Simulation summary

crystal  symmetry  method  DOS within ~0.2 eV of EF [states/eV per atom]
FeSi  Pm-3m, cubic  HSE06 hybrid DFT  0.040